MoSTe, Sb_Mo (8-fold site) in a sheet, 1 in 12 by GGA-PBEsol → electron affinity 5.0 eV
InAsO4 (space group I41/amd), (110) surface, 9.7 Å film by GGA-PBEsol → electron affinity 6.1 eV